Au vacancy in AuGeAs (C2) was studied in hybrid DFT (HSE06), where its (0/-1) CTL above the VBM equals 0.00 eV and its (0/-1) CTL below the CBM equals 0.45 eV.